Simulation summary

According to r²SCAN+U+rVV10, MnPdF<sub>4</sub> in No. 148 has an E(trial's own order) − E(lowest order found, collinear or not) of 0.7 meV per magnetic atom, a stabilisation energy of non-collinear magnetic order at fixed crystal structure of 0.0 meV per magnetic atom, an energy gain of noncollinear order over the lowest collinear state of 0.0 meV per magnetic atom, an energy lowering from the most stable planar or collinear to a non-coplanar spin structure of 0.0 meV per magnetic atom, a stabilization energy of the lowest collinear or noncollinear state relative to the ferromagnet of 60 meV per magnetic atom and a net magnetization μ₀M with unconstrained spin directions of 0.37 T.
According to r²SCAN+rVV10, Mg<sub>10</sub>MnBi<sub>6</sub>Te<sub>2</sub> in No. 156 has an E(trial's own order) − E(lowest order found, collinear or not) of 10.1 meV per magnetic atom, a stabilisation energy of non-collinear magnetic order at fixed crystal structure of 8.3 meV per magnetic atom, an angle between the closest noncollinear magnetic moments of 120 °, an energy gain of noncollinear order over the lowest collinear state of 8.0 meV per magnetic atom, an energy lowering from the most stable planar or collinear to a non-coplanar spin structure of 0.0 meV per magnetic atom and a stabilization energy of the lowest collinear or noncollinear state relative to the ferromagnet of 80 meV per magnetic atom.
At the r2SCAN level, IrTeO<sub>6</sub> in No. 148 shows an E(trial's own order) − E(lowest order found, collinear or not) of 0.0 meV per magnetic atom, a stabilisation energy of non-collinear magnetic order at fixed crystal structure of 0.0 meV per magnetic atom, an energy gain of noncollinear order over the lowest collinear state of 0.0 meV per magnetic atom, an energy lowering from the most stable planar or collinear to a non-coplanar spin structure of 0.0 meV per magnetic atom, a stabilization energy of the lowest collinear or noncollinear state relative to the ferromagnet of 74 meV per magnetic atom and a net magnetization μ₀M with unconstrained spin directions of 0.00 T.
According to r²SCAN+U, LiCaCu<sub>3</sub>Ru<sub>3</sub>O<sub>12</sub> in No. 148 has an E(trial's own order) − E(lowest order found, collinear or not) of 0.0 meV per magnetic atom, a stabilisation energy of non-collinear magnetic order at fixed crystal structure of 0.0 meV per magnetic atom, an energy gain of noncollinear order over the lowest collinear state of 0.0 meV per magnetic atom, an energy lowering from the most stable planar or collinear to a non-coplanar spin structure of 0.0 meV per magnetic atom, a net magnetization μ₀M with unconstrained spin directions of 0.34 T and a m<sub>net</sub> per magnetic atom (spins free to rotate) of 0.99 Bohr magnetons.
According to r²SCAN+U, Na3Mn3Si2O10 in Pm has an E(trial's own order) − E(lowest order found, collinear or not) of 6.9 meV per magnetic atom, a stabilisation energy of non-collinear magnetic order at fixed crystal structure of 0.6 meV per magnetic atom, an angle between the closest noncollinear magnetic moments of 121 °, an energy gain of noncollinear order over the lowest collinear state of 6.9 meV per magnetic atom, an energy lowering from the most stable planar or collinear to a non-coplanar spin structure of 0.0 meV per magnetic atom and a stabilization energy of the lowest collinear or noncollinear state relative to the ferromagnet of 151 meV per magnetic atom.
According to r2SCAN, Mg<sub>2</sub>Fe<sub>2</sub>O<sub>5</sub> in No. 164 has an E(trial's own order) − E(lowest order found, collinear or not) of 27.0 meV per magnetic atom, a stabilisation energy of non-collinear magnetic order at fixed crystal structure of 34.0 meV per magnetic atom, an angle between the closest noncollinear magnetic moments of 120 °, an energy gain of noncollinear order over the lowest collinear state of 27.0 meV per magnetic atom, an energy lowering from the most stable planar or collinear to a non-coplanar spin structure of 0.0 meV per magnetic atom and a stabilization energy of the lowest collinear or noncollinear state relative to the ferromagnet of 324 meV per magnetic atom.
At the r2SCAN level, Na9Li4Fe3Zr3Ti5O27 in P1 shows an E(trial's own order) − E(lowest order found, collinear or not) of 0.0 meV per magnetic atom, a stabilisation energy of non-collinear magnetic order at fixed crystal structure of 0.0 meV per magnetic atom, an energy gain of noncollinear order over the lowest collinear state of 0.0 meV per magnetic atom, an energy lowering from the most stable planar or collinear to a non-coplanar spin structure of 0.0 meV per magnetic atom, a stabilization energy of the lowest collinear or noncollinear state relative to the ferromagnet of 131 meV per magnetic atom and a net magnetization μ₀M with unconstrained spin directions of 0.10 T.
According to r2SCAN, BiCr<sub>2</sub>O<sub>5</sub> in No. 19 has an E(trial's own order) − E(lowest order found, collinear or not) of 0.5 meV per magnetic atom, a stabilisation energy of non-collinear magnetic order at fixed crystal structure of 0.0 meV per magnetic atom, an angle between the closest noncollinear magnetic moments of 32 °, an energy gain of noncollinear order over the lowest collinear state of 0.5 meV per magnetic atom, an energy lowering from the most stable planar or collinear to a non-coplanar spin structure of 0.0 meV per magnetic atom and a stabilization energy of the lowest collinear or noncollinear state relative to the ferromagnet of 8 meV per magnetic atom.
According to r²SCAN+U, Ni<sub>2</sub>W<sub>2</sub>O<sub>9</sub> in No. 36 has an E(trial's own order) − E(lowest order found, collinear or not) of 0.0 meV per magnetic atom, a stabilisation energy of non-collinear magnetic order at fixed crystal structure of 0.0 meV per magnetic atom, an energy gain of noncollinear order over the lowest collinear state of 0.0 meV per magnetic atom, an energy lowering from the most stable planar or collinear to a non-coplanar spin structure of 0.0 meV per magnetic atom, a stabilization energy of the lowest collinear or noncollinear state relative to the ferromagnet of 87 meV per magnetic atom and a net magnetization μ₀M with unconstrained spin directions of 0.00 T.
According to r²SCAN+U+rVV10, PrCu3ScTc3O12 in #148 has an E(trial's own order) − E(lowest order found, collinear or not) of 7.1 meV per magnetic atom, a stabilisation energy of non-collinear magnetic order at fixed crystal structure of 5.9 meV per magnetic atom, an angle between the closest noncollinear magnetic moments of 137 °, an energy gain of noncollinear order over the lowest collinear state of 7.1 meV per magnetic atom, an energy lowering from the most stable planar or collinear to a non-coplanar spin structure of 0.0 meV per magnetic atom and a stabilization energy of the lowest collinear or noncollinear state relative to the ferromagnet of 178 meV per magnetic atom.